First-principles data

| formula | symmetry | system | theory | remark | result |
|---|---|---|---|---|---|
| single-atom S adsorbate on free-standing puckered SnS monolayer | - | - | HSE06 | one charge is never the lowest in HSE06 (negative U); an unsure charge correction; such values missed their lab check | transition level above valence band (+2/+1) 0.29 eV; transition level below conduction band (+2/+1) 1.94 eV; transition level relative to the vacuum level (+2/+1) -4.92 eV |
| MeOH adsorbed on amorphous Si2N2O with 1.7 NH2, 3.4 OH and 3.4 NH per nm² | - | coverage 0.85 per nm², intact | r²SCAN+rVV10 | one small patch, and a learned potential made the glass; the surface is metastable, as it has a lower form | deformation energy of the surface 0.17 eV; deformation energy of the adsorbate 0.03 eV; interaction energy of the deformed adsorbate and surface -1.16 eV; nonlocal dispersion term of the adsorption energy -0.15 eV; zero-point energy change on adsorption 0.06 eV; highest harmonic wavenumber of the adsorbate 3196 cm-1 |
| structural model 2 of the Si(001)/SiO2 interface | - | Si dangling bond (backed by three Si, a model of the Pb1 centre) near the interface, 1.1 Å into the Si from interface 2, Fermi level at the VBM of Si, against H2 molecules | HISS | one site in one model; not checked against measurements | formation energy from the H-passivated site (charge +1) 0.96 eV; formation energy from the H-passivated site (charge 0) 1.11 eV; formation energy from the H-passivated site (charge -1) 2.57 eV |
| SiCl2N(C(CH3)(NCH(CH3)2))(CH(CH3)2)* → SiClN(C(CH3)(NCH(CH3)2))(CH(CH3)2)* + Cl* on the Ni/Si-terminated NiSi(111) surface | - | - | optB88-vdW//rev-vdW-DF2 | the same calculation in rev-vdW-DF2 missed its lab check; the barrier may be too low, as DFT didn't follow the whole path | activation barrier from the adsorbed reactant 0.36 eV |
| m-ZrO2(-111) with 4.5 bridging OH nm⁻², after F substitution of 3.0 OH nm⁻² | - | reaction OH(surface) + 1/2 F2(g) → F(surface) + 1/2 O2(g) + 1/2 H2(g), 1.33 nm² cell | r²SCAN+rVV10 | not checked against measurements | mean reaction energy (from zero up to this coverage) -0.86 eV |
| P4mm BaTiO3(001) slab between two RuO2-terminated SrRuO3(001) electrodes held at the same potential | - | 25 cation planes thick, ending in BaO, cubic perovskite SrRuO3 strained to fit the film, abrupt single-domain model | PBEsol on r²SCAN+rVV10 geometries | the same calculation in r2SCAN+rVV10 missed its lab check; sensitive to spin; a band edge is near the Fermi level in r2SCAN+rVV10, so carriers may spill into the film; includes any change in the interface's bonding | change in the electron barrier on polarization switching (pointing away from the electrode minus toward it) 0.81 eV |
| Ru(EtCp)2 adsorbed on Ru(10-15) | - | - | r²SCAN+rVV10//rev-vdW-DF2 | the same calculation in rev-vdW-DF2 missed its lab check | adsorption energy (negative if bound) -3.64 eV; formation energy (against Ru(s), CH4(g) and H2(g)) 12.21 eV |
| monoclinic HfO2 | P21/c | Na on Hf's site, charge -3, atom: Hf with 7 O at 1.97 to 2.32 Å, 3.2 Å from the defect | r2SCAN | - | Bader charge of Hf (ground state) 2.63 e; change in the Bader charge of Hf (from the perfect crystal) -0.03 e |
| dimerized Ge(100)-(2×1) with one terminal Ge-H bond per dimer atom | - | etch step (*Ge)2(*GeH)GeF + HF(g) + H2O(g) → (*Ge)(*GeH)GeF2 + *GeH + H2O(g) (HF breaking the Ge-Ge back bond, with H2O as the proton's relay), 1.28 nm² cell | HSE06-D3(BJ)//r²SCAN+rVV10 | its k-points omit Γ, so the gap may be too wide | lowest unoccupied level of the slab (after the step, with any gaseous product gone, relative to vacuum) -3.89 eV |
| amorphous In-Ga mixed oxide with a molar In-to-Ga ratio of 1:1 | - | Ga atom (neighbours O at 1.85, 1.91, 1.93, 1.95 and 1.96 Å; nearest metal Ga at 2.94 Å; 2.54 Å from the defect) at interstitial H (charge +1; as a hydroxyl; nearest metals Ga at 2.5 Å, Ga at 2.6 Å, In at 2.7 Å, In at 3.0 Å and In at 3.0 Å) | HSE06 on r²SCAN geometries | such values missed their lab check; a learned potential made the glass | quadrupole coupling C_Q of ⁷¹Ga 7.3 MHz; field-gradient asymmetry η 0.89 |
| 4H-SiC | - | Zn-on-Si substitution, 4H polytype, charge -1, spin 1/2, on the hexagonal site of Si, about Cs symmetry, nucleus: C with 4 Si at 1.88 to 1.89 Å, 2.94 Å from the atom with the most spin | PBEsol on HSE06 geometries | a mean over unlike nuclei or directions | isotropic ¹³C hyperfine coupling a 6.58 MHz; axial ¹³C hyperfine coupling b (A∥ = a + 2b) 3.75 MHz; net spin on the atom (in its Voronoi cell) 0.035 electrons |
| interstitial fluorine in amorphous indium gallium zinc oxide (In:Ga:Zn = 1:3:6) | - | at a site where it rests at charge -1 as a fluoride ion, with F bonded to Ga at 1.95 Å, Zn at 2.21 Å, Zn at 2.33 Å, Fermi level at the conduction band minimum, against ½F2 | DD-PBE0 | a learned potential made the glass; not checked against measurements; one site in one model | formation energy (charge -1) -3.99 eV |